Calculated properties

ordered K0.5Na0.5BeF3 (P1), gap: HSE06, wavelength: 589, thickness: 500
functional: r2SCAN+rVV10 with independent particles and HSE06's gap, at long wavelengths
zero-frequency IPA refractive index n(0): 1.32
independent-particle birefringence Δn in the long-wavelength limit: 0.002